Computed values

When W(NtBu)2(NMe2)2 adsorbed on bare NiSi(010), in the setting Pnma, whose b is the shortest axis (coverage 0.44 × 10¹⁴ cm⁻², molecular state) is calculated with rev-vdW-DF2 (remark: not checked against measurements; partly dissociated, with a bond stretched by over 18%; the thin slab distorts; the surface is metastable, as it has a lower form), the adsorption energy (negative if bound) is -3.19 eV.
We ran rev-vdW-DF2 on SiH3N(CH3)2 adsorbed on Ni-terminated δ-Ni2Si(100) (axes b < a < c) precovered with 1.3 iPr-amd per nm² (1.57 nm² cell, iPr-amd: N,N'-diisopropylacetamidinate) (remark: this method missed its lab check on clean surfaces; the surface itself rearranges; the layer rearranges into a higher form than its reference, and a lower one may exist) and found that its adsorption energy (negative if bound) is -1.68 eV.
We ran r²SCAN+rVV10 on AlCl3 adsorbed on Ru(0001) bearing a monolayer H overlayer in fcc hollows (coverage 0.99 × 10¹⁴ cm⁻², molecular state) (remark: not checked against measurements; counts from the monomer, though the vapour can be largely dimers) and found that its adsorption energy (negative if bound) is -0.75 eV.
When Cr(CO)6 on H-terminated Si0.5Ge0.5(100)-(2×1), with one H per dimer atom (coverage 0.82 × 10¹⁴ cm⁻², molecular state) is calculated with rev-vdW-DF2//r²SCAN+rVV10 (remark: not checked against measurements; one random arrangement of the alloy), the adsorption energy (negative if bound) is -0.35 eV.
When CpH adsorbed on Si-terminated MnP-type RhSi(011) (axes b < a < c) is calculated with rev-vdW-DF2 (remark: this method missed its lab check), the adsorption energy (negative if bound) is -1.77 eV and the formation energy (against CH4(g) and H2(g)) is 4.23 eV.
We ran optB88-vdW//rev-vdW-DF2 on CH3NHCH2CH2N(CH3)CH3 adsorbed on the (111) facet of CoSi2 with Si as the terminating layer (remark: the same calculation in rev-vdW-DF2 missed its lab check) and found that its adsorption energy (negative if bound) is -1.79 eV and its formation energy (against CH4(g), NH3(g) and H2(g)) is 3.17 eV.
When butanal adsorbed on hydroxylated monoclinic ZrO2(-111), with 4.5 bridging OH per nm² (coverage 0.75 × 10¹⁴ cm⁻², molecular state) is calculated with RPBE-D3//r²SCAN+rVV10 (remark: not checked against measurements; a bond of the surface opens), the adsorption energy (negative if bound) is -1.00 eV.
We ran rev-vdW-DF2//r²SCAN+rVV10 on XeF2 adsorbed on F-terminated Si(100)-(2×1) with one F per dimer atom (coverage 0.85 × 10¹⁴ cm⁻², molecular state) (remark: not checked against measurements; at best metastable, as a reacted form is lower in r2SCAN+rVV10) and found that its adsorption energy (negative if bound) is -0.57 eV.
We ran r²SCAN+rVV10 on acetic acid adsorbed on fluorinated α-Al2O3(0001), with 15.3 bridging F per nm² (coverage 0.73 × 10¹⁴ cm⁻², molecular state) (remark: not checked against measurements) and found that its adsorption energy (negative if bound) is -0.32 eV.
When adsorbed BHCl2 on Ir(111) is calculated with rev-vdW-DF2 (remark: this method missed its lab check; some starts fell apart, so it may be short-lived), the adsorption energy (negative if bound) is -1.30 eV and the formation energy (against HCl(g), BH3(g) and H2(g)) is -3.08 eV.
When CH3NCH2 adsorbed on the (10-12) facet of NbSi2 with Si as the terminating layer is calculated with RPBE//rev-vdW-DF2 (remark: the same calculation in rev-vdW-DF2 missed its lab check), the adsorption energy (negative if bound) is -0.87 eV and the formation energy (against CH4(g), NH3(g) and H2(g)) is 2.45 eV.
We ran ωB97M-V//r²SCAN+rVV10 on H2O adsorbed on GaN(0001), with three Cl for every four top Ga atoms (coverage 0.95 per nm², intact) (remark: not checked against measurements; distant slab atoms move, so it may depend on the cell's size; the slab has an unscreened polarization field) and found that its adsorption energy (negative if bound) is -1.01 eV.
When Ta(NMe2)5 adsorbed on α-cristobalite SiO2(101) with 4.9 single silanols per nm² (coverage 0.61 per nm², intact) is calculated with RPBE-D3//r²SCAN+rVV10 (remark: the same calculation in r2SCAN+rVV10 missed its lab check; at best metastable, as a reacted form is lower in r2SCAN+rVV10), the adsorption energy (negative if bound) is -0.86 eV.
When BCl3 adsorbed at the bare (010) face of α-MoO3 (coverage 0.77 × 10¹⁴ cm⁻², molecular state) is calculated with RPBE-D3//r²SCAN+rVV10 (remark: not checked against measurements), the adsorption energy (negative if bound) is -0.26 eV.
When SiF2(CH3)2 adsorbed on W(110) is calculated with r²SCAN+rVV10//rev-vdW-DF2 (remark: the same calculation in rev-vdW-DF2 missed its lab check), the adsorption energy (negative if bound) is -0.59 eV and the formation energy (against CH4(g), SiH4(g), HF(g) and H2(g)) is -3.06 eV.
When MeOH adsorbed on bare NiAl(110) (coverage 1.08 per nm², intact) is calculated with r²SCAN+rVV10 (remark: this method missed its lab check), the adsorption energy (negative if bound) is -0.81 eV.
We ran optB88-vdW//rev-vdW-DF2 on SiI4 adsorbed on tetragonal MoSi2(110) with mixed Mo/Si termination (remark: the same calculation in rev-vdW-DF2 missed its lab check) and found that its adsorption energy (negative if bound) is -3.24 eV and its formation energy (against HI(g), SiH4(g) and H2(g)) is -5.97 eV.
We ran HSE06-D3//r²SCAN+rVV10 on InMe3 adsorbed on hydroxylated bixbyite Y2O3(111), with 3.1 bridging OH per nm² (coverage 0.52 × 10¹⁴ cm⁻², molecular state) (remark: not checked against measurements) and found that its adsorption energy (negative if bound) is -2.07 eV.
When ZnEt2 adsorbed on fluorinated anatase TiO2(101), with 5.2 terminal F and 5.2 bridging F per nm² (coverage 0.86 × 10¹⁴ cm⁻², molecular state) is calculated with RPBE-D3//r²SCAN+rVV10 (remark: not checked against measurements; its spin isn't that in which it was relaxed; the gap nearly closes, so it's sensitive to the cell and method), the adsorption energy (negative if bound) is -0.64 eV.
When HF adsorbed on bare Cu(110) (coverage 0.93 per nm², intact) is calculated with r²SCAN+rVV10 (remark: this method missed its lab check), the adsorption energy (negative if bound) is -0.36 eV.
When AlMe3 adsorbed on β-Si3N4(0001) with 6.0 Si-H and 6.0 NH per nm² (coverage 0.67 × 10¹⁴ cm⁻², molecular state) is calculated with RPA@PBEsol//r²SCAN+rVV10 (remark: not checked against measurements; counts from the monomer, though the vapour can be largely dimers), the adsorption energy (negative if bound) is -0.78 eV.
When iPrOH adsorbed on TiN(111), with a full layer of O in the places of the next N (coverage 1.08 × 10¹⁴ cm⁻², molecular state) is calculated with vdW-DF2 (remark: not checked against measurements; an idealized termination; a bond of the surface opens), the adsorption energy (negative if bound) is -1.16 eV.
We ran ωB97M-V//r²SCAN+rVV10 on MeOH adsorbed on hydroxylated β-Ga2O3(010), with 5.8 terminal OH and 5.8 bridging OH per nm² (coverage 0.73 per nm², intact) (remark: not checked against measurements) and found that its adsorption energy (negative if bound) is -1.06 eV.
When Al(CH3)3 adsorbed on Al-terminated θ-CuAl2(001) precovered with 2.2 dmap per nm² (1.83 nm² cell, dmap: 1-dimethylamino-2-propoxide) is calculated with RPBE//rev-vdW-DF2 (remark: the same calculation in rev-vdW-DF2 missed its lab check on clean surfaces; the surface itself rearranges), the adsorption energy (negative if bound) is -0.21 eV.